Task: estimate the r²SCAN+rVV10 result for the ligand transfer F* + SiHCl(CH3)2 → Cl* + SiHF(CH3)2, which hands Cl to a top Hf atom (originally bonded to 5 F and 3 O) on fluorinated m-HfO2(-111) with 18.3 F/nm² (periodic surface cell, 1.31 nm² in area) (remark: the ligand ends on another atom; the starting site has a lower form; the surface is metastable, as it has a lower form).
Answer: Cl-Hf distance in the product between the atoms that were meant to bond 4.29 Å